WTiSi2C4 [P3m1], P3m1 configuration, 20% heteroatomic pairs
functional: PBEsol
remark: doubtful: the average over energy may be far from the value at the Fermi level itself, and can even change the other way
density of states within about 0.4 eV of the Fermi energy: 0.275 states/eV per atom

Mg6RhPt5 [Cmmm]
functional: r2SCAN
density of states within about 0.4 eV of the Fermi energy: 0.233 states/eV per atom

AgCrF5 [Immm], no spin
functional: PBEsol
remark: doubtful: the average over energy may be far from the value at the Fermi level itself, and can even change the other way
density of states within about 0.4 eV of the Fermi energy: 1.041 states/eV per atom

Nb4SnC3 [P6_3/mmc]
functional: LDA
density of states within about 0.4 eV of the Fermi energy: 0.415 states/eV per atom

Pd12AuPb3 [P4/mmm]
functional: r2SCAN
density of states within about 0.4 eV of the Fermi energy: 0.694 states/eV per atom

PdNi6Ag2In3 [P3m1]
functional: MS1
density of states within about 0.4 eV of the Fermi energy: 0.775 states/eV per atom

La4Pd3Rh [P-1], +2% (001) biaxial strain, out-of-plane dimension fixed
functional: r2SCAN
density of states within about 0.4 eV of the Fermi energy: 0.698 states/eV per atom
strain-induced change in total energy: 9.418 meV per atom
direction-averaged in-plane stress σ_ip (positive for tension): 2.844 GPa

Ge7Si6C3 [R3m]
functional: rSCAN
density of states within about 0.4 eV of the Fermi energy: 0.108 states/eV per atom

PdNi3Au3In5 [P3m1]
functional: LDA
density of states within about 0.4 eV of the Fermi energy: 0.476 states/eV per atom

ZrTi3Te8 [R-3m]
functional: TASK
remark: doubtful
density of states within about 0.4 eV of the Fermi energy: 0.313 states/eV per atom

HfZrV6N8 [Fmmm]
functional: PBEsol
density of states within about 0.4 eV of the Fermi energy: 0.756 states/eV per atom

Pb2SnNb3O9 [Cmmm], sheared by +3.38% between the [100] and [001] axes
functional: r2SCAN
density of states within about 0.4 eV of the Fermi energy: 0.358 states/eV per atom
strain-induced change in total energy: 0.914 meV per atom
shear stress: 0.706 GPa

tetragonal bilayer strontium ruthenate, -1% equibiaxial strain in (110)
functional: r2SCAN
density of states within about 0.4 eV of the Fermi energy: 0.248 states/eV per atom
DOS spin polarization near E_F: -81.77 %
maximum site-projected spin moment: 1.247 μ_B
strain-induced change in total energy: 2.264 meV per atom
direction-averaged in-plane stress σ_ip (positive for tension): -2.869 GPa

TiNb6C2N5 [Imm2]
functional: TM
density of states within about 0.4 eV of the Fermi energy: 0.438 states/eV per atom

Sc2FeZn4Ge2 [I4/mmm], magnetic moments reversed on every other (101) plane
functional: HSE06
density of states within about 0.4 eV of the Fermi energy: 0.269 states/eV per atom
maximum site-projected spin moment: 2.855 μ_B

Y2NiPdAs2 [Pmc2_1], +1.6% strain applied along the [010] axis
functional: PBEsol
density of states within about 0.4 eV of the Fermi energy: 0.361 states/eV per atom
strain-induced change in total energy: 1.568 meV per atom
uniaxial normal stress (compression negative): 1.923 GPa

Pb3Nb2ZrO9 [P-3m1]
functional: r2SCAN
density of states within about 0.4 eV of the Fermi energy: 0.341 states/eV per atom

Ti2CoAl3 [P63/mmc]
functional: GAM
density of states within about 0.4 eV of the Fermi energy: 0.997 states/eV per atom
DOS spin polarization near E_F: -0.90 %
maximum site-projected spin moment: 0.934 μ_B

Pu2C3-type yttrium sesquicarbide, under an applied pressure of 8 GPa
functional: PBEsol
density of states within about 0.4 eV of the Fermi energy: 0.353 states/eV per atom

CoRu5Sn6 [C2/m], +1.2% equibiaxial strain in (001)
functional: PBEsol
density of states within about 0.4 eV of the Fermi energy: 1.105 states/eV per atom
DOS spin polarization near E_F: -23.40 %
maximum site-projected spin moment: 1.144 μ_B
strain-induced change in total energy: 2.934 meV per atom
direction-averaged in-plane stress σ_ip (positive for tension): 1.937 GPa

Nb3Si5C8 [P3m1], under an applied pressure of 9 GPa
functional: LAK
density of states within about 0.4 eV of the Fermi energy: 0.314 states/eV per atom

Pb2SnSi3C6 [P1]
functional: HSE06
density of states within about 0.4 eV of the Fermi energy: 0.036 states/eV per atom

LuCo3CuC [P6/mmm], -0.8% strain applied along the [0001] axis
functional: TASK
density of states within about 0.4 eV of the Fermi energy: 0.864 states/eV per atom

Mg3Y2Lu2Co2 [P2/m]
functional: PBEsol
density of states within about 0.4 eV of the Fermi energy: 0.887 states/eV per atom